Computed values

compound; space group; system; functional; remark; isotropic ¹³C hyperfine coupling constant [MHz]; b(¹³C) (where A∥ = a + 2b) [MHz]; net spin within the atom's Voronoi cell [electrons]
4H-carborundum; P63mc, hexagonal; Be replacing Si adjacent to B replacing Si, 4H polytype, charge 0, spin 1/2, on the hexagonal site of Si and the hexagonal site of Si, about C1 symmetry, nucleus: C with 1 Be at 1.81 Å and 3 Si at 1.86 Å, 3.07 Å from the atom with the most spin; DD-PBE0 on HSE06 geometries; the cell is far too small for this state; 4.48; 5.47; 0.051